First-principles data

FeRuBi2O6 in R3, (0001) biaxial strain, ε = -0.5%
functional: PET-OMat-S (machine-learned potential)
strain energy Es: 0.457 meV/atom
mean in-plane stress σ∥ (positive = tensile): -1.117 GPa

Sn4S3Se5 in Cm, (010) biaxial strain, ε = -1.5%
functional: PET-OMAD-S+D3(BJ) (machine-learned potential)
volume: 22.1 Å³/atom

Al5ScN6 in R3, (11-20) biaxial strain, ε = +1%
functional: PET-OMAD-S (machine-learned potential)
volume: 11.1 Å³/atom

AlFeBi2O6 in R3, uniaxial strain ε = +1.2% along [1-100]
functional: DFT (PBE)
remark: not the ground state
volume: 12.4 Å³/atom

Zr2SrPbO6 in Cmmm
functional: DFT (r2SCAN)
volume: 14.1 Å³/atom

GaRu2EuAs in I4mm, +1.5% (001) biaxial strain, out-of-plane dimension fixed
functional: DFT (PBE)
total magnetic moment per atom: 1.37 Bohr magnetons per atom

InGa2P3 in Imm2, +2% biaxial strain in the (001) plane
functional: GW (G₀W₀@PBE)
calculated band-gap energy: 1.83 eV

WSe3 in P21/c
functional: DFT (LDA)
harmonic mean of the directional hole effective masses: 0.601 m_0